Computed values

| formula | symmetry | case | theory | remark | result |
|---|---|---|---|---|---|
| In4NP2As | Pmm2, No. 25 | - | GFN1-xTB (tight binding) | - | bulk elastic modulus 64 GPa |
| Hf4CoAg | P4/mmm | - | rMS-RPBEl | - | mean atomic volume 18.9 Å³/atom |
| BaAu3B2 | P6/mmm, No. 191 | - | LDA | doubtful: it includes the strain energy of another functional's geometry | formation energy per atom 0.14 eV atom⁻¹ |
| SnGeTiO6 | P312, No. 149 | constrained to the SnGeSiO6 lattice | HSE06 | without LO-TO splitting | highest optical phonon frequency at Γ 856 cm⁻¹ |